Simulation summary

Crystal & Symmetry & System & Method & Result \\
\hline
MgGe2O5 & Cmcm & - & DFT-PBEsol & calculated E_gap 2.43 eV \\
AgI3 & R-3m & at 3 GPa & GFN1-xTB (tight binding) & V/N 34.6 Å³/atom \\
tetragonal TiNb2Mn3 & P4/mmm, No. 123 & +2.4% [001] uniaxial strain & DFT-PBEsol & total magnetic moment per atom 0.00 μB per atom \\
monoclinic K2AuCuTe2 & C2/m, No. 12 & - & HSE06+BSE & median optical transition energy E_med 3.600 eV \\